Simulation summary

With PBEsol, we obtain for La2Al2I (P63/mmc) a DOS within ~0.4 eV of E_F of 0.486 states/eV per atom. With HSE06@PBE, we obtain for wurtzite BN(11-20) surface (3.8 Å film) an electron affinity χ of 3.51 eV. In the lab, BN (cubic, F-43m) shows an electron affinity of -0.3 eV.